Al₈CuRhW₂ [#149] by r²SCAN → crystal density 7.081 g/cm³, average nearest-neighbour interatomic distance 2.688 Å, a 4.839 Å, lattice parameter c 8.673 Å, avg. NN distance at the Rh site (12 neighbors) 2.746 Å
Sn₃V [#139] by HSE (remark: doubtful: the cell is unstable against strain in DFT) → stiffness matrix element C11 61.90 GPa, stiffness matrix element C12 70.21 GPa, stiffness matrix element C13 46.93 GPa, stiffness matrix element C33 92.87 GPa, stiffness matrix element C44 17.61 GPa
Al4PAs3 [Pmm2] by r2SCAN+D3(BJ) (remark: doubtful) → hole eff. mass (directional harmonic avg.) 0.324 m₀
Ca3SiO5 [P-43m] by GGA-PBEsol → m_e* 0.43 m₀
orthorhombic LaYO3 [Pnma], +2.4% biaxial strain in the (001) plane, other dimensions held by DD-r2SCANH → calculated min. direct gap 7.260 eV
SrSn5 [P6/mmm], on the lattice of SrIn5 by DFT-LDA (remark: without LO-TO splitting) → ω_max(Γ) 156 1/cm
Sc₄N₃ [#139] by SevenNet-0 (machine-learned potential) → ΔE_f -1.7 eV per atom
Ta8ZrNb [P-1] by GGA-PBEsol → longitudinal sound velocity v_l (polycrystalline) 4.110 km s⁻¹, polycrystalline shear wave velocity 1.837 km s⁻¹, elastic-constant Debye temperature T_D 235.4 K